Calculations on the recoil ejection of Br from the surface of bromine-modified silicon (100) (starting surface: clean, p(2×2) asymmetric dimers, amount added: 8.5 atoms/nm²) (kick along the outward normal to the Br atom, which has 1 Br-Si bond to the surface and is outermost, 1.18 nm² cell at 0 K) with r2SCAN molecular dynamics (remark: not checked against measurements) yield an outward kinetic energy left to the Br3Si once it has escaped (estimated after a recoil of 3.668 eV) of 0.34 eV, an outward kinetic energy left to the Br3Si once it has escaped (estimated after a recoil of 4.035 eV) of 0.54 eV, an outward kinetic energy left to the Br3Si once it has escaped (estimated after a recoil of 4.884 eV) of 0.67 eV and an outward kinetic energy left to the Br3Si once it has escaped (estimated after a recoil of 5.283 eV) of 0.78 eV.